DFT results

Crystal, Space group, Case, experiment, Functional, Remark, Result
RaAgSF, P4/nmm, -, -, GGA-PBEsol, -, Voigt–Reuss–Hill shear modulus 25.93 GPa; E_Hill 67.85 GPa; elastic constant C11 101.8 GPa; elastic constant C12 32.96 GPa; elastic constant C13 46.97 GPa
chalcopyrite AgGaS2, -, "+3% uniaxial strain along [100], other dimensions held", "unstrained AgGaS2 (chalcopyrite, I-42d): band gap = 2.55 eV", HSEsol, -, calculated Eg (direct) 2.061 eV
Cd2TaN3, C2/m, "+2.4% uniaxial strain along [100], other dimensions held", -, r²SCAN, -, calculated bandgap 1.45 eV
MgSiSe3, C2/c, -, -, SevenNet-l3i5 (machine-learned potential), -, softest optical mode frequency at q = 0 (negative if unstable) 46.24 1/cm
ZrSn4S4Se6, P3m1, -, -, PET-OMat-S+D3(BJ) (machine-learned potential), -, Voigt–Reuss–Hill shear modulus 18.15 GPa; E_Hill 45.35 GPa; elastic constant C11 105.9 GPa; elastic constant C12 30.62 GPa; elastic constant C13 13.48 GPa; elastic constant C33 22.85 GPa
Hf3Pt, Pm-3n, -, -, SCAN, doubtful: it includes the strain energy of another functional's geometry, E_f -0.73 eV/atom
Mg6SiGe3, Immm, -, -, WC, doubtful: it includes the strain energy of another functional's geometry, E_f -0.16 eV/atom
Ta2WGe2, P4/mbm, -1.5% biaxial strain in the (001) plane, -, WC, -, electronic DOS in a window of about ±0.2 eV centered on the Fermi energy 0.524 states/eV per atom